Simulation summary

With DFT (r2SCAN), we obtain for TaZr3C2N2 in R-3m (-1.5% biaxial strain in the (0001) plane) a calculated bandgap energy of 0.0 eV.